Calculated properties

- nine-layer rhombohedral BaRuO3, uniaxially strained by +1.5% along [1-100]: r2SCAN lattice parameter along the a axis 5.811 Å, c-axis length 21.52 Å, mass density 6.872 g/cm^3, average nearest-neighbor distance ⟨dNN⟩ 2.167 Å, smallest first-neighbour distance of oxygen 1.972 Å, maximum first-shell bond length around oxygen 2.011 Å; vs measured: unstrained BaRuO3 (9R, R-3m): a = 5.747, c = 21.602 Å
- CoTi3Cu4 (space group P4mm): r2SCAN formation enthalpy -0.01 eV/atom
- LiGeBiTe3 (space group P3m1): GAM V/N 33.8 Å^3/atom
- YI3, sheet: PBEsol ionization potential (IP) 5.78 eV
- MgHg3STe3 (space group Amm2): N12 formation enthalpy -0.23 eV/atom
- Al5SiTe4 (space group I4/m): r2SCAN mass density 4.788 g/cm^3, average nearest-neighbor distance ⟨dNN⟩ 2.691 Å, lattice parameter along the a axis 9.101 Å, c-axis length 5.639 Å, average nearest-neighbor distance at the 6-coordinate Al site 2.870 Å
- CeNF (space group R-3m): HSE06 elastic tensor component C13 93.80 GPa, elastic tensor component C33 183.8 GPa, elastic tensor component C44 74.05 GPa, Poisson's ratio (Hill) 0.294, longitudinal acoustic velocity (polycrystalline average) 5.635 km/s, transverse wave speed cT in a polycrystalline solid 3.041 km/s
- CsNa2TaSe3O (space group Cm): mTASK electron band mass 1.72 m₀
- Au3Ni4In2 (space group C2/m), (001) plane strained biaxially by +1%: HSE06 calculated band gap 0.00 eV
- AsFBr2 (space group Cm): rev-vdW-DF2 (remark: without LO-TO splitting) highest phonon wavenumber at q = 0 (without LO–TO splitting) 510 cm^-1
- LiFeO3 (space group R-3): HSE06 total magnetic moment per atom 0.00 μB per atom
- MnPtNi2N (space group P4/mmm), spins 120° spiral: PBEsol average nearest-neighbor distance ⟨dNN⟩ 2.047 Å
- NbW2Mo8 (space group C2/m): HSE03 average DOS within approximately ±0.4 eV of the Fermi level 0.433 states/eV per atom
- NdSF (space group P4/nmm): revM06 largest atomic spin magnetic moment 3.188 μB
- C20H17ClN2O4 (space group P1), under 4.5 GPa: r²SCAN+D3(BJ) directionally averaged hole effective mass (harmonic mean) 2.296 m₀
- tetragonal BiOBr (space group P4/nmm), -3% biaxial strain in the (001) plane: GW (G0W0 from PBE) calculated Eg^dir 4.261 eV, median optical transition energy 7.253 eV; vs measured: unstrained BiOBr (P4/nmm): smallest direct gap = 3.0 eV (293 K, optical absorption)